DFT results

## atomic oxygen on a -4.9% strained Li(110) surface
PET-MAD (a learned potential) results
adsorption energy of oxygen at a coverage of 1/4 ML: -6.29 eV
energy of adsorption of additional oxygen from 1/4 up to 1/2 monolayer coverage: -5.77 eV
O adsorption energy (θ = 1/2 → 1 ML): -5.90 eV
surface-normal vibrational wavenumber of O at 1/4 ML: 300 cm^-1

## atomic oxygen on a +1.5% strained Pd(111) surface
HSE06 (our DFT code, free layers: 2, k points: 12, layers: 6) results
adsorption energy of oxygen at a coverage of 1/4 ML: -1.35 eV
energy of adsorption of additional oxygen from 1/4 up to 1/2 monolayer coverage: -0.62 eV
O adsorption energy (θ = 1/2 → 1 ML): 1.08 eV
work function change at 1/4 ML: 0.59 eV

## oxygen on a monolayer of Mo on Pd on Pt(111) at -2.5% strain
PET-MAD (a learned potential) results
adsorption energy of oxygen at a coverage of 1/4 ML: -5.12 eV
energy of adsorption of additional oxygen from 1/4 up to 1/2 monolayer coverage: -5.07 eV
O adsorption energy (θ = 1/2 → 1 ML): -4.48 eV
surface-normal vibrational wavenumber of O at 1/4 ML: 503 cm^-1

## O_ads on Cu(111) covered with one monolayer of Al
PET-MAD (a learned potential) results
remark: a layer is far from its own lattice
adsorption energy of oxygen at a coverage of 1/4 ML: -4.85 eV
energy of adsorption of additional oxygen from 1/4 up to 1/2 monolayer coverage: -4.82 eV
O adsorption energy (θ = 1/2 → 1 ML): -4.79 eV
surface-normal vibrational wavenumber of O at 1/4 ML: 512 cm^-1

## O adsorbed on the Tc/Ru/Tc(0001) sandwich structure
PET-MAD (a learned potential) results
adsorption energy of oxygen at a coverage of 1/4 ML: -4.54 eV
energy of adsorption of additional oxygen from 1/4 up to 1/2 monolayer coverage: -4.33 eV
O adsorption energy (θ = 1/2 → 1 ML): -4.02 eV
surface-normal vibrational wavenumber of O at 1/4 ML: 518 cm^-1

## chemisorbed O on 1 ML Ti/V(110) strained by +4%
BEEF-vdW (VASP, free layers: 3, k points: 12, layers: 6) results
adsorption energy of oxygen at a coverage of 1/4 ML: -5.46 eV
work function change at 1/4 ML: -0.15 eV

## atomic oxygen on the Os monolayer supported on Pt(111) at a strain of +8.3%
the mean of r2SCAN and BEEF-vdW results
adsorption energy of oxygen at a coverage of 1/4 ML: -4.10 eV
energy of adsorption of additional oxygen from 1/4 up to 1/2 monolayer coverage: -3.09 eV
O adsorption energy (θ = 1/2 → 1 ML): -1.42 eV
surface-normal vibrational wavenumber of O at 1/4 ML: 356 cm^-1
energy to exchange the top two layers with adsorbed oxygen: 0.28 eV/atom

## oxygen on a monolayer of Al on Re(0001) at +2% strain
PET-MAD (a learned potential) results
adsorption energy of oxygen at a coverage of 1/4 ML: -5.56 eV
energy of adsorption of additional oxygen from 1/4 up to 1/2 monolayer coverage: -5.27 eV
O adsorption energy (θ = 1/2 → 1 ML): -6.22 eV
surface-normal vibrational wavenumber of O at 1/4 ML: 349 cm^-1